Computed values

LDA gives a neutral O vacancy (site 3 of 4) in MgAl4O7 [C2/c] (48-atom cell, from the pure elements) (remark: doubtful: it includes the strain energy of another functional's geometry) an energy of formation of 6.76 eV.